hydroxylated rutile SnO2(110), with 4.7 terminal OH and 4.7 bridging OH per nm², after adsorbing 6.2 HF per nm², reaction HF(g) → HF(surface, split or whole), cell area 1.29 nm² by HSE06//r2SCAN+rVV10 (remark: not checked against measurements; sensitive to the slab's thickness) -> mean reaction energy (from zero up to this coverage) -0.87 eV, mean reaction energy (from 4.7 per nm² up to this coverage) -0.59 eV
initially clean monoclinic ZrO₂(1̄11) with 3.0 HBr per nm² adsorbed, reaction HBr(g) → HBr(surface, split or whole), cell area 1.33 nm² by (RPA+rSE)@PBEsol//r2SCAN+rVV10 (remark: not checked against measurements; a rebuilt layer, which a real surface needn't reach; rSE may overbind here) -> mean reaction energy (from zero up to this coverage) -1.93 eV
clean Al(110) surface after uptake of 4.4 Cl atoms/nm², reaction Cl(g) → Cl(surface), cell area 0.90 nm² by r2SCAN+rVV10 (remark: this method missed its lab check) -> mean reaction energy (from zero up to this coverage) -3.82 eV
OH-covered am-SiO₂ in a rearranged geometry, with 0.7 × 10¹⁴ OH/cm² replaced by F, reaction OH(surface) + HF(g) → F(surface) + H2O(g), cell area 1.45 nm² by RPA@PBEsol//r2SCAN+rVV10 (remark: not checked against measurements; one patch of a glass that a learned potential made) -> mean reaction energy (from zero up to this coverage) -0.38 eV
initially bare Si0.5Ge0.5(100), with buckled dimers (p(2×2)), after adsorbing 3.3 F per nm², reaction F(g) → F(surface), cell area 1.23 nm² by r2SCAN+rVV10 (remark: this method missed its lab check on metals; one random arrangement of the alloy) -> mean reaction energy (from zero up to this coverage) -5.54 eV
clean Mo(110) surface after uptake of 7.2 F atoms/nm², reaction F(g) → F(surface), cell area 0.84 nm² by r2SCAN+rVV10 (remark: this method missed its lab check) -> mean reaction energy (from zero up to this coverage) -5.24 eV
rearranged, initially bare monoclinic HfO₂(001) surface at an adsorbed HF coverage of 2.8 nm⁻², reaction HF(g) → HF(surface, split or whole), cell area 1.05 nm² by HSE06//r2SCAN+rVV10 (remark: not checked against measurements; a rebuilt layer, which a real surface needn't reach) -> mean reaction energy (from zero up to this coverage) -2.20 eV, mean reaction energy (from 0.9 per nm² up to this coverage) -1.99 eV
clean Ag(111) surface after uptake of 1.2 I atoms/nm², reaction I(g) → I(surface), cell area 0.86 nm² by RPBE//r2SCAN+rVV10 (remark: r2SCAN+rVV10 missed its lab check) -> mean reaction energy (from zero up to this coverage) -1.92 eV